DFT results

| crystal | system | theory | remark | result |
|---|---|---|---|---|
| LaSi on Si(001), with segregated Mo | - | r²SCAN with HSE06 band edges | this method failed its lab check | electron barrier height 0.28 eV; hole barrier height 0.84 eV |
| substitutional Mg on Ge or Si sites at the Si0.5Ge0.5/Si(111) interface | 1.95 × 10¹⁴ atoms per square centimeter | DFT (r2SCAN) | the alloy is an ordered stand-in | substitutional impurity energy in the bulk of the silicon, referenced to the principal interfacial site 0.49 eV; relative energy ΔE (Si site, Si atomic layer 6, main interface site = 0) 0.49 eV; site energy when replacing a host atom in the third silicon atomic layer, with the main interface site taken as zero 0.47 eV; energy with respect to the main interfacial site when replacing Si in the first atomic layer of silicon 0.33 eV; energy on the Ge site in the first atomic layer of Si0.5Ge0.5 relative to the main interface site 0.05 eV; energy on the Si site in the first atomic layer of Si0.5Ge0.5 relative to the main interface site 0.01 eV |
| Bi (0001)/Ta2O5 (111) stack | - | r²SCAN+rVV10 | - | interfacial separation 2.42 Å |
| amorphous Ge0.8B0.2O1.9 on 4H-SiC | - | r²SCAN with hybrid band edges | a learned potential made the glass | ΔE_v (hole barrier) 3.801 eV |
| TaSb2 (10-1) [C2/m]/YOF (0001) [R-3m] interface | - | r²SCAN+rVV10 | - | minimum distance across the interface d_min 3.02 Å; interfacial dipole -0.03 eV |
| phosphorus occupying the germanium site at the interface of GaAs grown on (001)-oriented germanium | 1.55 × 10¹⁴ atoms per square centimeter | DFT (r2SCAN) | - | substitutional impurity energy in the bulk of the germanium, referenced to the principal interfacial site 0.18 eV; substitutional impurity energy in the seventh atomic plane of germanium, referenced to the principal interface site 0.17 eV; site energy when replacing a host atom in the third germanium atomic layer, with the main interface site taken as zero 0.17 eV; dopant energy on the Ge lattice site in the second Ge atomic layer from the interface, relative to the primary interface site 0.00 eV; energy with respect to the main interfacial site when replacing Ge in the first atomic layer of germanium 0.47 eV |
| TaS2/6H-SiC (0001) metal-semiconductor junction | - | r²SCAN with HSE06 band edges | this method failed its lab check | electron barrier height -0.15 eV; hole barrier height 3.06 eV |
| GaAs0.5Sb0.5/In0.25Al0.75As0.8125Sb0.1875 on InP(001) | - | HSE06 with spin–orbit coupling | - | conduction band lineup (In0.25Al0.75As0.8125Sb0.1875 measured from GaAs0.5Sb0.5) 0.349 eV; valence band lineup (GaAs0.5Sb0.5 measured from In0.25Al0.75As0.8125Sb0.1875) 0.562 eV; calculated band gap E_g of GaAs0.5Sb0.5 0.741 eV; calculated band gap E_g of In0.25Al0.75As0.8125Sb0.1875 1.652 eV |
| LaPt5/O-terminated diamond (001) metal-semiconductor junction | - | DFT (r2SCAN) | - | specific interfacial energy -0.97 J/m² |
| Zr3In/GaN (10-10) metal-semiconductor junction | - | r²SCAN with HSE06 band edges | this method failed its lab check | electron barrier height 0.19 eV; hole barrier height 2.96 eV |
| interstitial chlorine atom at the interface of SiO2 grown on (001)-oriented Si0.75Ge0.25 | 1.66 × 10¹⁴ atoms per square centimeter | DFT (r2SCAN) | another sort of site lies lower; a nearly equal site gives another shift; energies inside the insulator are largely the cost of charging the slab; a lone dopant may differ; an idealized interface; this method failed its lab check | energy of an interstitial in bulk Si0.75Ge0.25 relative to the main interface site 2.16 eV; interface O-site substitution energy relative to the main interface site -0.26 eV; ΔE (interface interstitial minus main interface site) 0.00 eV; energy of an interstitial in bulk SiO2 relative to the main interface site 0.78 eV; relative energy (O site in bulk-like SiO2 vs. main interface site) 0.25 eV |
| R-3m Ti5Al2C3(0001) on Pnma MoO3(100) | - | r²SCAN+rVV10 with HSE06 band edges | this method failed a lab check: a barrier's change between two metals on one substrate | electron barrier height 0.18 eV; hole barrier height 3.02 eV |
| Pt-for-Ni substitution at the NiSi2/Si interface, NiSi2(001) ∥ Si(001) | 1.69 × 10¹⁴ atoms per square centimeter | hybrid DFT (HSE06) | this method puts another site lower; an idealized interface; the same calculation in r2SCAN failed its lab check | energy on the Ni site in the first atomic layer of NiSi2 relative to the main interface site 0.00 eV; energy difference (Ni site in the 3rd atomic plane of NiSi2 minus main interface site) -0.10 eV; relative energy (Ni site in bulk-like NiSi2 vs. main interface site) 0.02 eV |
| Al3Sc (111)/MgTiO3 (10−14) stack | - | r²SCAN+rVV10 with HSE06 band edges | - | electron barrier height 0.84 eV |
| Ba3Ta on top of SiO2 | - | r²SCAN with HSE06 band edges | a learned potential made the glass; doubtful | hole barrier height 6.459 eV |
| YGe (010) [Cmcm]/CuAlO2 (01-12) [R-3m] interface | - | r²SCAN+rVV10 | - | minimum distance across the interface d_min 2.23 Å; interfacial dipole -0.90 eV |